r2SCAN on r2SCAN+rVV10 geometries run on OH-terminated m-HfO₂(1̄11) (terminal OH: 2.3 nm⁻², bridging OH: 2.3 nm⁻²), surface O atom (bonded to 3 Hf, and to Si of the adsorbate; 1.3 Å below the adsorbate-free surface's top heavy atom) beside the adsorbed product of the step O-Si(OEt)3* + H2O → O-Si(OH)(OEt)2* + EtOH (earlier: Si(OEt)4 binds at O-H and loses OEt as EtOH), surface concentration Γ = 0.76 nm⁻² (remark: the product may have lower forms) finished: net Bader charge of the oxygen atom in the ground state = -1.44 e, Bader atomic charge q(O) in the core-hole final state, hole charge counted = -0.87 e